Simulation summary

HgSn3 (P63/mmc), (0001) surface, 8.2 Å film by PBEsol => mean nearest-neighbour distance 3.185 angstrom, slab thickness between the outermost nuclei 6.120 angstrom, smallest interatomic separation 3.147 angstrom